Calculated properties

Within rev-vdW-DF2, HCl(ads) → Cl(ads) + H(ads) on RuAl(100) (Al termination) with 5.6 Cl nm⁻² preadsorbed (surface cell area 1.07 nm²) (remark: the search may have missed a lower arrangement of the layer) is found to have a length of the breaking Cl-H bond in the transition state of 1.42 angstrom, a ν$_{imag}$ of the transition state (magnitude, slab frozen) of 331 1/cm, a net Bader charge of the adsorbate at the transition state of -0.24 e and a ΔZPE‡ (forward) of -0.06 eV.